Within GGA-PBEsol, ordered LaCd0.5Zn0.5PO [P-4m2] (cell parameters taken from La2CdZnAs2O2) is found to have an isotropic shear modulus μ (Hill approximation) of 31.17 GPa, a Hill-averaged Young's modulus of 80.15 GPa, a C11 of 148.7 GPa, a C12 of 31.93 GPa and a C13 of 33.55 GPa.
Within PET-MAD-S 1.6 (machine-learned potential), Ga6AsSb5 [C222] is found to have an isotropic shear modulus μ (Hill approximation) of 31.34 GPa, a Hill-averaged Young's modulus of 78.03 GPa, a Poisson's ratio (Voigt–Reuss–Hill average) of 0.245, a Vickers hardness HV from an empirical formula of 4.732 GPa, an isotropic aggregate VP of 4.114 km s⁻¹ and a vt (polycrystal) of 2.391 km s⁻¹.
Within MACE-MPA-0 (machine-learned potential), RuPt3GeSi3 [R3] is found to have an isotropic shear modulus μ (Hill approximation) of 24.05 GPa, a Hill-averaged Young's modulus of 68.90 GPa, a C11 of 208.4 GPa, a C12 of 138.7 GPa, a C13 of 155.4 GPa and a C33 of 219.7 GPa.
Within SevenNet-0+D3(BJ) (machine-learned potential), copper manganese tin sulfide [Fmm2] is found to have an isotropic shear modulus μ (Hill approximation) of 14.11 GPa, a Hill-averaged Young's modulus of 39.39 GPa, a Poisson's ratio (Voigt–Reuss–Hill average) of 0.396, an isotropic aggregate VP of 4.260 km s⁻¹, a vt (polycrystal) of 1.765 km s⁻¹ and a Debye temperature (elastic) of 220.3 K.
HfTi2PdNi3P4 [Pm] (cell parameters taken from HfTi2PdNi3As4) was studied in MACE-MPA-0 (machine-learned potential), where its isotropic shear modulus μ (Hill approximation) equals 53.33 GPa, its Hill-averaged Young's modulus equals 133.1 GPa, its Poisson's ratio (Voigt–Reuss–Hill average) equals 0.248, its isotropic aggregate VP equals 4.953 km s⁻¹, its vt (polycrystal) equals 2.869 km s⁻¹ and its Debye temperature (elastic) equals 377.3 K.
BaZnIn [P63/mmc] was studied in PET-OMAD-S (machine-learned potential), where its isotropic shear modulus μ (Hill approximation) equals 17.18 GPa, its Hill-averaged Young's modulus equals 43.63 GPa, its total-energy difference E − E_C2/m equals 36.84 meV/atom, its Poisson's ratio (Voigt–Reuss–Hill average) equals 0.270, its isotropic aggregate VP equals 3.019 km s⁻¹ and its vt (polycrystal) equals 1.695 km s⁻¹.
Within PET-OMAD-S (machine-learned potential), Sc4ZrN5 [I4/m] (on the lattice of Y4ZrN5) is found to have an isotropic shear modulus μ (Hill approximation) of 95.25 GPa, a Hill-averaged Young's modulus of 220.3 GPa, a C11 of 204.2 GPa, a C12 of 38.80 GPa, a C13 of 73.53 GPa and a C33 of 182.0 GPa.
Within MACE-MPA-0 (machine-learned potential), Hf4Pd3Au [Pm] is found to have an isotropic shear modulus μ (Hill approximation) of 33.26 GPa, a Hill-averaged Young's modulus of 92.34 GPa, a Poisson's ratio (Voigt–Reuss–Hill average) of 0.388, an isotropic aggregate VP of 3.677 km s⁻¹, a vt (polycrystal) of 1.574 km s⁻¹ and a Debye temperature (elastic) of 198.4 K.
TiW2TaCo8 [P3m1] was studied in EAM (force field), where its isotropic shear modulus μ (Hill approximation) equals 67.52 GPa, its Hill-averaged Young's modulus equals 181.9 GPa, its C11 equals 304.0 GPa, its C12 equals 151.0 GPa, its C13 equals 141.8 GPa and its C33 equals 306.8 GPa.
Within PET-OMat-S (machine-learned potential), CuIn4 [I41/a] is found to have an isotropic shear modulus μ (Hill approximation) of 7.93 GPa, a Hill-averaged Young's modulus of 21.92 GPa, a C11 of 54.81 GPa, a C12 of 18.62 GPa, a C13 of 18.59 GPa and a C33 of 58.27 GPa.
Ni2GaS3 [Cm] (Cm ordered phase) was studied in PET-OMat-S (machine-learned potential), where its isotropic shear modulus μ (Hill approximation) equals 37.12 GPa, its Hill-averaged Young's modulus equals 96.82 GPa, its maximum zone-centre phonon frequency ω_max of the modelled cell equals 477.5 cm-1, its total energy with respect to the Cc-ordered phase equals -18.21 meV/atom, its Poisson's ratio (Voigt–Reuss–Hill average) equals 0.304 and its isotropic aggregate VP equals 5.301 km s⁻¹.
Within PET-MAD-S 1.6 (machine-learned potential), Ag9Pt [Pmmm] is found to have an isotropic shear modulus μ (Hill approximation) of 31.04 GPa, a Hill-averaged Young's modulus of 83.77 GPa, a Poisson's ratio (Voigt–Reuss–Hill average) of 0.349, an isotropic aggregate VP of 3.447 km s⁻¹, a vt (polycrystal) of 1.659 km s⁻¹ and a Debye temperature (elastic) of 215.3 K.
CeCu2BiO2Se2 [P4mm] was studied in MACE-MPA-0 (machine-learned potential), where its isotropic shear modulus μ (Hill approximation) equals 25.76 GPa, its Hill-averaged Young's modulus equals 68.25 GPa, its C11 equals 129.2 GPa, its C12 equals 42.08 GPa, its C13 equals 43.84 GPa and its C33 equals 80.50 GPa.
K2Pd [P6/mmm] was studied in PET-OMAD-S (machine-learned potential), where its isotropic shear modulus μ (Hill approximation) equals 4.88 GPa, its Hill-averaged Young's modulus equals 13.04 GPa, its C11 equals 26.53 GPa, its C12 equals 16.74 GPa, its C13 equals 4.81 GPa and its C33 equals 19.92 GPa.
Within PBEsol+D3, AsI2 [P-1] is found to have an isotropic shear modulus μ (Hill approximation) of 11.83 GPa, a Hill-averaged Young's modulus of 30.61 GPa and a Poisson's ratio (Voigt–Reuss–Hill average) of 0.293.
Within PET-OMat-S (machine-learned potential), Co4Al3 [I4/mmm] is found to have an isotropic shear modulus μ (Hill approximation) of 72.60 GPa, a Hill-averaged Young's modulus of 186.4 GPa, a C11 of 190.2 GPa, a C12 of 131.8 GPa, a C13 of 120.8 GPa and a C33 of 169.1 GPa.
Within PET-OMAD-S (machine-learned potential), Ge6SSe4Te [Cm] is found to have an isotropic shear modulus μ (Hill approximation) of 26.24 GPa, a Hill-averaged Young's modulus of 65.34 GPa, a Poisson's ratio (Voigt–Reuss–Hill average) of 0.245, an isotropic aggregate VP of 3.718 km s⁻¹, a vt (polycrystal) of 2.160 km s⁻¹ and a Debye temperature (elastic) of 253.0 K.
Within MACE-MPA-0 (machine-learned potential), NiZn13 [C2/m] is found to have an isotropic shear modulus μ (Hill approximation) of 27.88 GPa, a Hill-averaged Young's modulus of 74.62 GPa, a Poisson's ratio (Voigt–Reuss–Hill average) of 0.338, an isotropic aggregate VP of 3.920 km s⁻¹, a vt (polycrystal) of 1.938 km s⁻¹ and a Debye temperature (elastic) of 265.5 K.
monoclinic Na2Co2TeO6 was studied in MACE-MPA-0 (machine-learned potential), where its isotropic shear modulus μ (Hill approximation) equals 30.84 GPa, its Hill-averaged Young's modulus equals 81.16 GPa, its Poisson's ratio (Voigt–Reuss–Hill average) equals 0.316, its isotropic aggregate VP equals 4.992 km s⁻¹, its vt (polycrystal) equals 2.590 km s⁻¹ and its Debye temperature (elastic) equals 369.7 K.
Ag2ZrSSe2 [Cmc21] was studied in PET-OMAD-S (machine-learned potential), where its isotropic shear modulus μ (Hill approximation) equals 8.64 GPa, its Hill-averaged Young's modulus equals 24.02 GPa, its Poisson's ratio (Voigt–Reuss–Hill average) equals 0.390, its isotropic aggregate VP equals 2.902 km s⁻¹, its vt (polycrystal) equals 1.234 km s⁻¹ and its Debye temperature (elastic) equals 143.5 K.
Within MACE-MPA-0 (machine-learned potential), InGa4P3Bi2 [R3m] is found to have an isotropic shear modulus μ (Hill approximation) of 19.88 GPa, a Hill-averaged Young's modulus of 53.13 GPa, a C11 of 80.37 GPa, a C12 of 40.13 GPa, a C13 of 37.48 GPa and a C33 of 97.65 GPa.
Ba2AuNiSb2 [P-6m2] was studied in MACE-MPA-0 (machine-learned potential), where its isotropic shear modulus μ (Hill approximation) equals 25.74 GPa, its Hill-averaged Young's modulus equals 65.49 GPa, its C11 equals 101.6 GPa, its C12 equals 46.28 GPa, its C13 equals 25.33 GPa and its C33 equals 58.86 GPa.
LiBa4Ta3O12 [Im-3m] was studied in GGA-PBEsol, where its isotropic shear modulus μ (Hill approximation) equals 88.46 GPa, its Hill-averaged Young's modulus equals 218.7 GPa, its C11 equals 254.6 GPa, its C12 equals 79.63 GPa and its C44 equals 89.14 GPa.
MgCd2F6 [P-31m] (cell parameters taken from MgZn2F6) was studied in CHGNet 0.3.0 (machine-learned potential), where its isotropic shear modulus μ (Hill approximation) equals 17.42 GPa, its Hill-averaged Young's modulus equals 50.17 GPa, its C11 equals 177.3 GPa, its C12 equals 152.8 GPa, its C13 equals 134.7 GPa and its C33 equals 131.2 GPa.